DFT results

Q: What does HSE06 give for a neutral vacant strontium site (Va_Sr) in Sr₂LaTaO₆ (P2₁/c) (40 atoms per supercell, pure elements as reference) (remark: doubtful: two programs disagree under PBEsol)?
A: The formation energy is 8.18 eV.

Task: estimate the r2SCAN result for a neutral Ar interstitial in Nb2GaN (P63/mmc) (32-atom cell, from the pure elements).
Answer: formation energy 10.37 eV

Task: estimate the r2SCAN result for a neutral vacant gold site (Va_Au) in La₂AuZnSi₂ (P-6m2) (24 atoms per supercell, pure elements as reference).
Answer: formation energy 2.17 eV

Task: estimate the SG4 result for a neutral tungsten-on-tantalum antisite (W_Ta) in TaW₂Mo₃ (P4/mmm) (24 atoms per supercell, pure elements as reference) (remark: doubtful: it includes the strain energy of another functional's geometry).
Answer: formation energy 0.51 eV

Q: What does HSE06 give for a neutral vacant scandium site (Va_Sc) (site 2 of 3) in Sc₅AsSe₄ (Immm) (30 atoms per supercell, pure elements as reference) (remark: doubtful: it includes the strain energy of another functional's geometry)?
A: The formation energy is 0.04 eV.

Q: What does PET-OMat-S (machine-learned potential) give for a neutral vacant lead site (Va_Pb) (site 3 of 4) in Pb₈S₄Se₃Te (P-1) (32 atoms per supercell, pure elements as reference)?
A: The formation energy is 1.74 eV.

Task: estimate the vdW-DF-cx result for a neutral Ge vacancy (site 1 of 3) in SiGe (P63mc) (36-atom cell, Ge-rich) (remark: doubtful: it includes the strain energy of another functional's geometry).
Answer: formation energy 2.76 eV

Task: estimate the PBEsol result for a neutral Pt-on-Bi antisite in Pt5InBi (P4/mmm) (28-atom cell, from the pure elements).
Answer: formation energy 1.22 eV

Q: What does r2SCAN give for neutral hydrogen at an interstitial site (Hᵢ) in RbLi₂InCl₆ (R-3) (30 atoms per supercell, pure elements as reference)?
A: The formation energy is 2.02 eV.

Q: What does PBEsol give for a neutral vacant arsenic site (Va_As) (site 2 of 3) in La₈As₅S₃ (R-3m) (32 atoms per supercell, pure elements as reference)?
A: The formation energy is 3.70 eV.

Q: What does r2SCAN give for a neutral vacant palladium site (Va_Pd) (next to 4 Nb and 8 Pd) in Nb₄Pd₅ (I4/mmm) (Pd-rich environment, 27 atoms per supercell)?
A: The formation energy is 2.02 eV.

Task: estimate the r2SCAN result for a neutral vacant aluminum site (Va_Al) (site 1 of 2) in V₁₂MnAl₃ (Pmmm) (32 atoms per supercell, pure elements as reference).
Answer: formation energy 3.99 eV

Task: estimate the SevenNet-0+D3(BJ) (machine-learned potential) result for a neutral vacant aluminum site (Va_Al) in SrGd₂Al₂O₇ (I4/mmm) (48 atoms per supercell, pure elements as reference).
Answer: formation energy 11.26 eV

Q: What does r2SCAN+rVV10 give for a neutral vacant indium site (Va_In) (4-fold site) in Ni₃In₇ (Im-3m) (Ni-rich environment, 40 atoms per supercell)?
A: The formation energy is 1.81 eV.

Task: estimate the SevenNet-0 (machine-learned potential) result for a neutral vacant lead site (Va_Pb) (next to 6 Se) in Pb₃Se₂Te (P-3m1) (24 atoms per supercell, pure elements as reference).
Answer: formation energy 1.39 eV

Q: What does HSE06 give for a neutral vacant zinc site (Va_Zn) (6-fold site) in MgZn₃Sn₂O₈ (C2/m) (28 atoms per supercell, pure elements as reference) (remark: doubtful: it includes the strain energy of another functional's geometry)?
A: The formation energy is 7.29 eV.

Task: estimate the SevenNet-l3i5 (machine-learned potential) result for neutral hydrogen at an interstitial site (Hᵢ) in Ni₃Cu₄ (I4/mmm) (Cu-rich environment, 35 atoms per supercell).
Answer: formation energy 0.33 eV

Q: What does PBEsol give for neutral neon at an interstitial site (Neᵢ) in In₂STe₂ (Fdd2) (30 atoms per supercell, pure elements as reference)?
A: The formation energy is 0.06 eV.

Task: estimate the SOGGA11 result for a neutral vacant germanium site (Va_Ge) (site 3 of 15) in Ge₁₅C (P1) (Ge-rich environment, 32 atoms per supercell) (remark: doubtful: it includes the strain energy of another functional's geometry).
Answer: formation energy 1.66 eV

Q: What does MACE-MPA-0 (machine-learned potential) give for a neutral tungsten-on-niobium antisite (W_Nb) (site 4 of 6) in Nb₁₄WRh (Cmmm) (32 atoms per supercell, pure elements as reference)?
A: The formation energy is 0.27 eV.

Task: estimate the PBEsol result for a neutral vacant barium site (Va_Ba) (site 2 of 3) in Ba₇BiSb₂O₂ (I4/mmm) (24 atoms per supercell, pure elements as reference).
Answer: formation energy 1.70 eV

Q: What does PET-MAD-S 1.6 (machine-learned potential) give for a neutral vacant palladium site (Va_Pd) (site 1 of 5) in ZrPd₁₄In (P4/mmm) (32 atoms per supercell, pure elements as reference)?
A: The formation energy is 1.44 eV.

Q: What does r2SCAN+D4 give for a neutral Al-on-B antisite (site 4 of 4) in AlB4P3As2 (R3m) (70-atom cell, from the pure elements)?
A: The formation energy is -0.20 eV.

Task: estimate the PBEsol result for a neutral Fe vacancy (site 2 of 2) in LaFe2Si (R3m) (32-atom cell, from the pure elements).
Answer: formation energy 1.90 eV